Simulation summary

BaZnO2 (space group Cmcm) (at 10 GPa) was studied in r²SCAN, where its computed minimum direct band gap equals 3.119 eV.
Within GGA-PBEsol, LaMg2Si2 (space group I4/mmm) is found to have a ρλ along the c-axis of 8.556 10⁻¹⁶ Ω m².
Within AFQMC, dolomite-type MgSrC<sub>2</sub>O<sub>6</sub> is found to have a cohesive energy of the solid of 5.823 eV per atom.
NiV (space group P2<sub>1</sub>/m, #11) (+1.6% uniaxial strain along [010]) was studied in r²SCAN (remark: without LO-TO splitting), where its ω<sub>max</sub>(Γ) equals 291 cm^-1.
Within PET-MAD-S 1.6 (machine-learned potential), Cu2ZnSnSe3S (space group Cm) (remark: without LO-TO splitting) is found to have an ω<sub>max</sub>(Γ) of 294 cm^-1.
V<sub>2</sub>TiCN<sub>2</sub> (space group P-3m1, #164) was studied in r²SCAN, where its DOS within ~0.2 eV of E<sub>F</sub> equals 0.611 states/eV per atom, its direction-averaged Drude plasma frequency equals 5.738 eV, its ħω_p,ab equals 5.776 eV, its intraband plasma frequency ω<sub>p</sub> (E ∥ c) equals 5.661 eV, its orientation-averaged ρλ product equals 6.755 10⁻¹⁶ Ω m² and its ab-plane ρ × λ equals 6.642 10⁻¹⁶ Ω m².
Within PET-OMat-S (machine-learned potential), NaKAsH (space group P3m1, #156) is found to have an elastic stiffness constant C<sub>44</sub> of 3.57 GPa, a VRH Poisson's ratio of 0.294, a longitudinal wave velocity of the polycrystalline aggregate of 3.289 km s⁻¹, a polycrystalline shear wave velocity of 1.776 km s⁻¹ and a Debye temperature derived from elastic moduli of 200.4 K.
ZrMgBaSe<sub>4</sub> (space group P4/nbm, #125) (+2.4% biaxial strain in the (001) plane) was studied in r²SCAN, where its E<sub>strained</sub> − E<sub>unstrained</sub> equals 5.747 meV per atom and its average in-plane stress (σ<sub>xx</sub> + σ<sub>yy</sub>)/2 (tensile > 0) equals 1.126 GPa.